DFT results

According to DFT (r2SCAN), Mg2InGa4(101) surface [I4/mmm] has a surface energy of 0.73 J/m2.